Simulation summary

binary-encounter-Bethe (BEB) theory on G0W0 levels//ωB97X-D3(BJ) predicts that gaseous SbHBr2 (name: dibromohydridoantimony) (remark: not checked against measurements) has an E(σ_max) for electron-impact ionization of 57 eV.

binary-encounter-Bethe (BEB) theory on G0W0 levels//ωB97X-D3(BJ) predicts that gaseous SbI (name: antimony monoiodide) (remark: not checked against measurements) has an E(σ_max) for electron-impact ionization of 48 eV.

binary-encounter-Bethe (BEB) theory on Hartree-Fock orbitals with an ωB97M-V threshold gives gaseous Ge(dmae)2 (name: bis(2-dimethylaminoethoxo)germanium) (remark: not checked against measurements) an E(σ_max) for electron-impact ionization of 78 eV.

binary-encounter-Bethe (BEB) theory on G0W0 levels//ωB97X-D3(BJ) gives gaseous ZnMe(NHtBu) (name: (tert-butylamido)(methyl)zinc) (remark: not checked against measurements) an E(σ_max) for electron-impact ionization of 78 eV.

binary-encounter-Bethe (BEB) theory on G0W0 levels//ωB97X-D3(BJ) predicts that gaseous AlI3 (name: aluminium triiodide) (remark: not checked against measurements) has an E(σ_max) for electron-impact ionization of 52 eV.

binary-encounter-Bethe (BEB) theory on G0W0 levels//ωB97X-D3(BJ) gives gaseous [InI3]2 (name: indium triiodide dimer) (remark: not checked against measurements) an E(σ_max) for electron-impact ionization of 56 eV.

binary-encounter-Bethe (BEB) theory on G0W0 levels//ωB97X-D3(BJ) gives gaseous Te(SiH3) (name: (silyl)tellurium) (remark: not checked against measurements) an E(σ_max) for electron-impact ionization of 52 eV.

binary-encounter-Bethe (BEB) theory on G0W0 levels//ωB97X-D3(BJ) predicts that gaseous AlMeF2 (name: difluoro(methyl)aluminium) (remark: not checked against measurements) has an E(σ_max) for electron-impact ionization of 91 eV.

binary-encounter-Bethe (BEB) theory on G0W0 levels//ωB97X-D3(BJ) predicts that gaseous SiMe2(OMe) (name: methoxodimethylsilicon) (remark: not checked against measurements) has an E(σ_max) for electron-impact ionization of 72 eV.

binary-encounter-Bethe (BEB) theory on G0W0 levels//ωB97X-D3(BJ) predicts that gaseous GaCl(AsH3) (name: (arsine)chlorogallium) (remark: not checked against measurements) has an E(σ_max) for electron-impact ionization of 61 eV.

binary-encounter-Bethe (BEB) theory on G0W0 levels//ωB97X-D3(BJ) predicts that gaseous GeH2(vinyl) (name: dihydrido(vinyl)germanium) (remark: not checked against measurements) has an E(σ_max) for electron-impact ionization of 62 eV.

binary-encounter-Bethe (BEB) theory on G0W0 levels//ωB97X-D3(BJ) predicts that gaseous Si(nPr)F3 (name: trifluoro(propyl)silane) (remark: not checked against measurements) has an E(σ_max) for electron-impact ionization of 90 eV.

binary-encounter-Bethe (BEB) theory on G0W0 levels//ωB97X-D3(BJ) predicts that gaseous AlMe3(OH2) (name: aquatrimethylaluminium) (remark: not checked against measurements) has an E(σ_max) for electron-impact ionization of 68 eV.